Computed values

1. orthorhombic sodium nitrite (Imm2), +0.8% strain applied along the [010] axis: PBE ΔE vs. the undeformed cell 0.142 meV per atom, uniaxial stress σ (positive in tension) 0.404 GPa
2. monoclinic TaNbO5 (P2/m), biaxially strained by -1% in the (100) plane: SevenNet-0 (machine-learned potential) ΔE vs. the undeformed cell 2.223 meV per atom, average in-plane stress (tensile positive) -2.787 GPa
3. orthorhombic WMo2Si6 (C222), -1.6% strain applied along the [001] axis: PBE ΔE vs. the undeformed cell 4.026 meV per atom, uniaxial stress σ (positive in tension) -6.003 GPa
4. Sr2ZnBi2 (Ibam), +2.4% uniaxial strain along [001]: SevenNet-l3i5 (machine-learned potential) ΔE vs. the undeformed cell 1.743 meV per atom, uniaxial stress σ (positive in tension) 0.645 GPa
5. W2MoO9 (Cmmm), +1.5% uniaxial strain along [001]: MACE-MPA-0 (machine-learned potential) ΔE vs. the undeformed cell 5.249 meV per atom, uniaxial stress σ (positive in tension) 7.025 GPa
6. tetragonal Ba2SeS (P4/mmm), ε_biax = +3.6% in the (001) plane, all other strains zero: PBEsol ΔE vs. the undeformed cell 25.72 meV per atom, average in-plane stress (tensile positive) 3.199 GPa
7. monoclinic Ge2SeTe (Cm), biaxially strained by +1% in the (010) plane: SevenNet-l3i5 (machine-learned potential) ΔE vs. the undeformed cell 0.895 meV per atom, average in-plane stress (tensile positive) 0.541 GPa
8. trigonal CoPt3Cu2 (P3m1), biaxially strained by -4.5% in the (11-20) plane: EAM (force field) ΔE vs. the undeformed cell 44.78 meV per atom, average in-plane stress (tensile positive) -12.03 GPa
9. In3PAsSb (Cm), -2.4% biaxial strain in the (001) plane: PBE ΔE vs. the undeformed cell 9.085 meV per atom, average in-plane stress (tensile positive) -2.018 GPa
10. Hf2Se3S, 2D form, uniaxial strain ε_xx = +1.6%, x ∥ shortest lattice vector: PET-OMAD-S (machine-learned potential) ΔE vs. the undeformed cell 1.890 meV per atom, in-plane uniaxial stress (+ tensile, − compressive) 0.962 N/m
11. sinoite (disilicon dinitride oxide), ε_biax = -3% in the (001) plane, all other strains zero: MACE-MPA-0 (machine-learned potential) ΔE vs. the undeformed cell 19.88 meV per atom, average in-plane stress (tensile positive) -8.313 GPa
12. HfSSe, 2D form, isotropic in-plane strain of +0.5%: r²SCAN ΔE vs. the undeformed cell 0.518 meV per atom, avg. in-plane σ_2D (tension > 0) 0.482 N/m
13. orthorhombic niobium dioxide (Pbca), ε_biax = +2% in the (001) plane, all other strains zero: MACE-MPA-0 (machine-learned potential) ΔE vs. the undeformed cell 11.75 meV per atom, average in-plane stress (tensile positive) 8.042 GPa
14. orthorhombic Ba2SrTi3O9 (Cmmm), -2.25% strain applied along the [001] axis: rigid-ion Morse (force field) ΔE vs. the undeformed cell 3.049 meV per atom, uniaxial stress σ (positive in tension) -3.525 GPa
15. ZrSe3 (P21/m), +0.75% uniaxial strain along [100]: GFN1-xTB (tight binding) ΔE vs. the undeformed cell 0.159 meV per atom, uniaxial stress σ (positive in tension) 0.973 GPa
16. rhombohedral bismuth telluride (R-3m), ε_biax = +1.6% in the (0001) plane, all other strains zero: LDA ΔE vs. the undeformed cell 5.225 meV per atom, average in-plane stress (tensile positive) 1.518 GPa
17. rhombohedral Pb2SSe (R-3m), biaxially strained by -0.75% in the (0001) plane: PET-MAD-S 1.6 (machine-learned potential) ΔE vs. the undeformed cell 0.633 meV per atom, average in-plane stress (tensile positive) -0.487 GPa
18. trigonal Hg4S2SeTe (P3m1), biaxially strained by -2% in the (11-20) plane: Stillinger-Weber (force field) ΔE vs. the undeformed cell 5.454 meV per atom, average in-plane stress (tensile positive) -1.587 GPa
19. AuCuIn2O4 (C2/m), -2.4% uniaxial strain along [100], other dimensions held: PBEsol ΔE vs. the undeformed cell 9.063 meV per atom, uniaxial stress σ (positive in tension) -8.228 GPa
20. hexagonal boron nitride (P-6m2), +1.5% [1-100]/[0001] shear strain: rev-vdW-DF2 ΔE vs. the undeformed cell 0.037 meV per atom, shearing stress 0.093 GPa
21. tetragonal MgZnSi2As4 (I-4), -3.6% strain applied along the [110] axis: MACE-MPA-0 (machine-learned potential) ΔE vs. the undeformed cell 7.035 meV per atom, uniaxial stress σ (positive in tension) -2.715 GPa
22. L12 Fe3Pt, biaxially strained by -2.4% in the (001) plane: MEAM (force field) ΔE vs. the undeformed cell 7.863 meV per atom, average in-plane stress (tensile positive) -4.529 GPa
23. hexagonal magnesium sulfide (P6_3mc), biaxially strained by -1% in the (0001) plane: PBE+D3(BJ) ΔE vs. the undeformed cell 1.499 meV per atom, average in-plane stress (tensile positive) -1.053 GPa
24. vanadium(III) oxybromide, 2D form, isotropic in-plane strain of +1.5%: MACE-MPA-0 (machine-learned potential) ΔE vs. the undeformed cell 4.423 meV per atom, avg. in-plane σ_2D (tension > 0) 2.061 N/m
25. orthorhombic V2NbMoO8 (Cmmm), biaxially strained by -2% in the (100) plane: PET-OMat-S (machine-learned potential) (remark: doubtful: it relaxed to a cell whose proportions differ from the given one's by over 8%) ΔE vs. the undeformed cell 7.790 meV per atom, average in-plane stress (tensile positive) -7.779 GPa
26. orthorhombic CdZnF4 (Cmmm), -3% axial strain along [100] at fixed cross-section: PBEsol ΔE vs. the undeformed cell 8.210 meV per atom, uniaxial stress σ (positive in tension) -5.982 GPa
27. monoclinic TiSe2O6 (P2_1/c), biaxially strained by +1.5% in the (100) plane: PBE ΔE vs. the undeformed cell 0.909 meV per atom, average in-plane stress (tensile positive) 0.574 GPa
28. gallium arsenide, ε_biax = +3% in the (001) plane, all other strains zero: MACE-MPA-0 (machine-learned potential) ΔE vs. the undeformed cell 16.52 meV per atom, average in-plane stress (tensile positive) 3.420 GPa
29. tausonite (STO), ε_biax = +2.4% in the (001) plane, all other strains zero: PBE+U ΔE vs. the undeformed cell 16.37 meV per atom, average in-plane stress (tensile positive) 8.226 GPa
30. tetragonal BaTiO3 (P4mm), -3% uniaxial strain along [001]: SevenNet-0 (machine-learned potential) ΔE vs. the undeformed cell 2.070 meV per atom, uniaxial stress σ (positive in tension) -1.695 GPa
31. Zn5S4Te (I-4m2), -4.5% biaxial strain in the (001) plane, other dimensions held: SevenNet-l3i5 (machine-learned potential) ΔE vs. the undeformed cell 42.10 meV per atom, average in-plane stress (tensile positive) -7.538 GPa
32. tetragonal MgZnO2 (P4/mmm), ε_biax = +1.5% in the (001) plane, all other strains zero: LDA ΔE vs. the undeformed cell 5.257 meV per atom, average in-plane stress (tensile positive) 5.704 GPa